First-principles data

Crystal & Space group & Method & Result & experiment \\
\hline
Gd$_{4}$B$_{2}$N$_{5}$ & C2/m, no. 12 & r2SCAN & average volume per atom 12.9 Å³ per atom & - \\
Mg$_{3}$Ru$_{2}$PtSn$_{3}$ & P$\bar{6}$2m, no. 189 & r2SCAN & average Bader volume of Mg 5.6 Å³; average Bader volume of Ru 23.2 Å³; average Bader volume of Pt 29.0 Å³; average Bader volume of Sn 22.4 Å³ & - \\
Remeika phase Pr$_{3}$Co$_{4}$Sn$_{13}$ & - & r2SCAN & first-neighbor distance r(Co–Sn) 2.61 Å; first-neighbor distance r(Sn–Sn) 3.03 Å; first-neighbor distance r(Pr–Sn) 3.32 Å & - \\
AgBiO3 & R-3 & r2SCAN & modulus of rigidity 11.3 GPa; tensile modulus 32.5 GPa; Poisson's ratio (μ) 0.44; density ρ 8.23 g/cc; modulus of hydrostatic compression 77.9 GPa; A^U 28 & density 8.18 g/cm³ (ilmenite-type, 296 K, from unit cell, neutron powder diffraction) \\
Cu2MnAsO6 & P1 & r2SCAN+U & formation energy -1.25 eV/atom & - \\
Nb$_{4}$C$_{2}$SbP & P$\bar{6}$m2, no. 187 & r2SCAN & wavelength of the reflectance dip 610 nm; reflectivity at the dip 54 % & - \\
KCu2Sc3Se6 & C2/m & r2SCAN shifted to the HSE06 gap & refractive index at 589 nm for light polarized at 38° to a 3.16; RI at 589 nm (along b) 3.34; refractive index at 589 nm at 14° to the c axis 3.30 & - \\
C$_{24}$H$_{22}$O$_{12}$P$_{4}$Rb$_{2}$ & P$\bar{1}$, no. 2 & HSE06 & computed band gap E$_{g}$ 3.89 eV & - \\
Ba$_{6}$As$_{2}$PCl$_{3}$ & C2/m, no. 12 & r2SCAN+rVV10 & mean Bader effective charge Q$_{B}$ of Ba 1.37 e; mean Bader effective charge Q$_{B}$ of As -1.86 e; mean Bader effective charge Q$_{B}$ of P -1.89 e; mean Bader effective charge Q$_{B}$ of Cl -0.88 e & - \\
BaZn2Al3 & P6/mmm & r2SCAN & reflectivity at 450 nm 68 %; reflectivity at 550 nm 68 %; reflectivity at 633 nm 66 %; reflectivity at 650 nm 66 % & - \\
AgCu$_{2}$Se$_{2}$ & P$\bar{3}$m1, no. 164 & r2SCAN+rVV10 & L* value 53; redness (a*) -8; CIE b* -16; chroma in the CIE L*a*b* colour space 18 & - \\
TiCoPtCu & Pmmm & r2SCAN & computed band gap including spin-orbit coupling 0.00 eV & - \\